First-principles data

| crystal | space group | system | theory | remark | surface energy γ [J m-2] |
|---|---|---|---|---|---|
| In4AlSb5 | R3m | (11-20) surface, 6.8 Å film | GGA-PBEsol | - | 0.49 |
| cubic cobalt diselenide (001) surface | - | 11.7 Å slab | GGA-PBE | doubtful | 0.40 |
| rock salt strontium selenide (110) surface | Fm3̄m | 13.2 Å slab | PBEsol+D3(BJ) | - | 1.07 |
| orthorhombic PtTiSi₂ (100) surface | Pmn2₁ | 6.0 Å slab | GGA-PBEsol | - | 1.33 |